Calculated properties

Task: estimate the HSE06 result for the (10-11) surface of Ca4Se3 (R-3m) (10.6 Å film).
Answer: work function 3.83 eV